Calculated properties

Mo (bcc) sigma-5 (210)[001] symmetric tilt boundary containing Mn, 0.89 nm² per solute atom by RPBE (remark: only its sign in r2SCAN was checked against measurements; the fracture surfaces are metastable) → Rice-Wang change in the work of separation per solute atom (negative if embrittling) (solute left where the cleavage finds it) -0.29 eV
bare, unpassivated (0001) surface of the α polymorph of Al₂O₃, C atom (in C9H24HfN3; bonded to 3 H and C; 2.9 Å above the adsorbate-free surface's top heavy atom) of the adsorbed product of the step Hf(NEtMe)4 → Hf(NEtMe)3* + NEtMe*, adsorbed at a surface density of 0.73 × 10¹⁴ per cm² by HSE06 ΔSCF on r2SCAN+rVV10 geometries (remark: not checked against measurements; the product may have lower forms) → core-level C 1s binding-energy shift (relative to C bonded to 3 H and C in gaseous Hf(NEtMe)4) -1.18 eV
clean amorphous InGaZnO₄ surface, N atom (bonded to N, and to Zn of the surface) of intact adsorbed N2O, adsorbed at a surface density of 0.86 × 10¹⁴ per cm² by r2SCAN ΔSCF on r2SCAN+rVV10 geometries (remark: its lab check passed, but had no case like this; one small patch, and a learned potential made the glass; less sure, as electrons probably drifted into a level that the hole pulls down) → core-level N 1s binding energy (from the vacuum level of the adsorbate-free surface, calibrated to one measured line) 408.21 eV
CrB-type TaB, geometry optimized at the r²SCAN level, axis convention c < a < b by PBEsol + Boltzmann transport with a constant mean free path (remark: the same calculation in r2SCAN missed its lab check) → apparent carrier density from the size of the mean Hall coefficient at 295 K 1.04 ×10²² cm⁻³, Hall mobility at 295 K per nm of mean free path 4.20 cm²/(V s)
amorphous Si3N4 with 4.3 NH2 and 4.3 NH per nm², HfCl4 adsorbed on a full inhibitor layer of benzotriazole (bound by benzotriazole + NH2* → C6H4N3* + NH3; 3.4 per nm²), less one molecule per cell,, 1.16 nm² cell, gas at 10 Pa by transition-state theory on HSE06-D3(BJ)//r2SCAN+rVV10 (remark: not checked against measurements; one patch of a glass that a learned potential made; the slab has a lower form; with estimated vibrations) → log10 of the equilibrium fractional coverage by the intact molecule, ignoring reactions (250 °C) -0.2
gas-phase reaction SrMe2 → SrMe + Me by a collision-limit estimate on PBE0-D3(BJ) (remark: not checked against measurements) → log10 of an upper bound on the high-pressure rate constant in s⁻¹ (200 °C) -4.2, log10 of an upper bound on the high-pressure rate constant in s⁻¹ (300 °C) -0.6, log10 of an upper bound on the high-pressure rate constant in s⁻¹ (400 °C) 1.9
vacuum-separated HfO₂ (111) slab containing 5 cation planes and constructed from the nonpolar orthorhombic structure (space group Pbcn), indexing cell 4.9 Å × 5.7 Å × 5.2 Å, O-to-NH substitution density of 2 per 48 Å² per side by r2SCAN+rVV10 (remark: not checked against measurements; it may have no barrier to the lower form; only metastable) → surface energy (mean of both faces, relative to the crystal and free NH3 and H2O at 0 K) 2.42 J/m2, energy relative to the bulk monoclinic (P21/c) phase and free NH3 and H2O at 0 K 848.7 meV per cation, energy change from the bare film (per O replaced by NH, taking up NH3 and giving off H2O, negative if favorable) 1.079 eV, energy above the lowest structure found for this film 97 meV per cation
Zn(C₂H₅)₂(ads) on Ni(111) by detailed balance with unit sticking on optB88-vdW//rev-vdW-DF2 (remark: the same calculation in rev-vdW-DF2 missed its lab check on binding energies; some starts fell apart, so it may be short-lived) → log10 of the desorption rate constant in s⁻¹ (200 °C) 4.1, log10 of the desorption rate constant in s⁻¹ (300 °C) 6.3, log10 of the desorption rate constant in s⁻¹ (400 °C) 7.8
3-hexyne adsorbed on TiN(111), with a full layer of NH in the places of the next N, molecular adsorbate, areal density 0.68 nm⁻² by r2SCAN+rVV10 (remark: an idealized termination) → deformation energy of the surface 0.04 eV, deformation energy of the adsorbate 0.00 eV, interaction energy of the deformed adsorbate and surface -0.62 eV, nonlocal dispersion term of the adsorption energy -0.41 eV
the product complex of the gas-phase reaction RuCp2 + Si(CH3)(OSiH3)3 → Ru(CH3)Cp + Si(OSiH3)3(cyclo[CHCHCHCHCH]), singlet; second reactant: a molecular model of a methyl; surface modeled: a low-k organosilicate by ωB97M-V//ωB97X-D3(BJ) (remark: not checked against measurements) → enthalpy at 298 K relative to the separated reactants 206.0 kJ/mol
amorphous silicon nitride with 20 at.% incorporated H (SiN:H, simulated as Si₄₄N₆₂H₂₆), one CH4 molecule, static, min.-energy site, 1 cell, d(center–nearest atom) = 2.72 Å in pristine glass, min. contact d(H···H) = 2.21 Å by r2SCAN+rVV10 (remark: the glass is a bond-switching model) → harmonic wavenumber of the guest with the glass held still (7th highest mode) 1320 cm-1, harmonic wavenumber of the guest with the glass held still (8th highest mode) 1320 cm-1, harmonic wavenumber of the guest with the glass held still (9th highest mode) 1290 cm-1, harmonic wavenumber of the guest with the glass held still (10th highest mode) 240 cm-1, harmonic wavenumber of the guest with the glass held still (11th highest mode) 140 cm-1, harmonic wavenumber of the guest with the glass held still (12th highest mode) 110 cm-1
gaseous HfCl3(OAc), name: (acetato)trichlorohafnium by PBE0-D3(BJ)//ωB97X-D3(BJ) (remark: not checked against measurements) → vertical ionization energy 10.90 eV, adiabatic ionization energy 10.14 eV, vertical electron affinity 0.49 eV, adiabatic electron affinity 0.81 eV, anion vertical detachment energy 2.32 eV